DFT results

With DFT (LDA), we obtain for an atomically thin sheet of WReS4 [No. 8] (1L) a workfunction of 4.54 eV.
With DFT-r2SCAN, we obtain for a (001)-oriented surface of ScPtAl [No. 62] (thickness t = 3.8 Å) a workfunction of 3.14 eV.
With DFT-HSE06, we obtain for a slab cut parallel to the (101) plane of RhSn2 (about 11 Å thick, with lead in place of the outermost tin) a workfunction of 4.13 eV.
Calculations on a sheet of Ti2MnTe6 with HISS (remark: doubtful: this k-mesh is coarse for a metal) yield a workfunction of 4.87 eV.
Calculations on a (110)-oriented surface of Ir2ZnAl [No. 225] (thickness t = 8.5 Å) with DFT (LDA) yield a workfunction of 5.28 eV.
Calculations on a (001)-oriented surface of Au3Ag2Zn2 [No. 12] (thickness t = 18.9 Å) with r2SCAN+D3(BJ)-ATM+SOC yield a workfunction of 4.66 eV.
Calculations on the (101) surface of BaScAs [P4/nmm] (7.9 Å film) with DFT-r2SCAN yield a workfunction of 2.31 eV.
With DFT-r2SCAN, we obtain for the (001) surface of SrZnSb2 [Pnma] (11.0 Å film) a workfunction of 3.99 eV.
With DFT-r2SCAN, we obtain for a (110) film of Sr5MgIn4 (about 9 Å thick, with Al for the outermost In) a workfunction of 3.13 eV.
With DFT-r2SCAN, we obtain for a sheet of RuTlOCl4 a workfunction of 6.85 eV.
Calculations on the (110) surface of TaRh2Ga [P4/mmm] (6.1 Å film) with HISS+SOC yield a workfunction of 4.57 eV.
Calculations on a (001)-oriented surface of Sc6Rh5Ge [No. 71] (thickness t = 13.7 Å) with HSE03 yield a workfunction of 3.77 eV.
Calculations on a (100)-oriented surface of FeCoPt4Ni2 [No. 139] (thickness t = 5.7 Å) with HSE12s (remark: doubtful) yield a workfunction of 4.79 eV.
With r2SCAN+SOC, we obtain for a (110)-oriented surface of Nb4Ru [No. 12] (thickness t = 12.7 Å) a workfunction of 4.05 eV.
Calculations on a (100)-oriented surface of Ni5Ga2Si [No. 139] (thickness t = 3.6 Å) with DFT-HSE06 yield a workfunction of 4.53 eV.
Calculations on a (110)-oriented surface of Ti2WRu [No. 123] (thickness t = 8.7 Å) with optB88-vdW yield a workfunction of 4.67 eV.
Calculations on the (10-10) surface of Hf3C2N [P-3m1] (8.4 Å film) with DFT-HSE06 yield a workfunction of 4.57 eV.
With DFT-HSE06, we obtain for the (010) surface of AuAg4Al [Cmmm] (6.3 Å film) (remark: doubtful: the k-mesh, or the interpolation on it, may be too coarse) a workfunction of 4.32 eV.
With optB88-vdW, we obtain for a (110)-oriented surface of TaMn [No. 221] (thickness t = 6.4 Å) a workfunction of 4.49 eV.
Calculations on a (010)-oriented surface of Y6C2NTe3 [No. 12] (thickness t = 5.6 Å) with DFT-HSE06 yield a workfunction of 3.20 eV.
Calculations on a slab cut parallel to the (001) plane of LaRuSn (thickness ≈ 10 Å, indices referred to the ordered cell, Ce substituted for the outermost La) with HSEsol yield a workfunction of 2.92 eV.
With DFT-PBEsol, we obtain for the (11-20) surface of Au2AgCuIn [R3m] (5.9 Å film) a workfunction of 4.48 eV.
Calculations on a (110)-oriented surface of MgPd5Ag4 [No. 123] (thickness t = 8.9 Å) with HISS yield a workfunction of 4.52 eV.
With r2SCAN+SOC, we obtain for a (001)-oriented surface of ZrCuSi [No. 62] (thickness t = 10.8 Å) a workfunction of 3.37 eV.
Calculations on a (100) film of CoSe2 (about 9 Å thick, with S for the outermost Se) with DFT-r2SCAN yield a workfunction of 5.39 eV.
With DFT-PBEsol, we obtain for a (11-20)-oriented surface of HfZrC [No. 156] (thickness t = 8.2 Å) a workfunction of 3.22 eV.
Calculations on the (010) surface of Pb5SSe2Te2 [C2/m] (6.6 Å film) with optPBE-vdW yield a workfunction of 4.49 eV.
With DFT-PBEsol, we obtain for Te substituting for S (next to 3 Nb) in a sheet of NiNb2S4Se2 (1 in 12) (remark: doubtful) a workfunction of 5.27 eV.
With r2SCAN+D3(BJ), we obtain for a (100)-oriented surface of YVGe [No. 129] (thickness t = 9.6 Å) (remark: doubtful) a workfunction of 3.50 eV.
With DFT (LDA), we obtain for the (010) surface of Au3InAl [P21/m] (8.5 Å film) a workfunction of 4.66 eV.
Calculations on a (100) film of SrPd4Si4 (about 8 Å thick (on the ordered crystal's own axes), with Ni for the outermost Pd) with DFT-HSE06 yield a workfunction of 4.23 eV.
With DFT-PBEsol, we obtain for a (001)-oriented surface of V6W5Mo [No. 71] (thickness t = 19.3 Å) a workfunction of 4.86 eV.